Calculated properties

PET-OMat-S+D3(BJ) (machine-learned potential) predicts that tungsten molybdenum oxide (WMoO4) (P-6m2) (-3% biaxial strain in (0001), no Poisson relaxation) (remark: without LO-TO splitting) has a highest optical phonon frequency at Γ of 775 cm-1.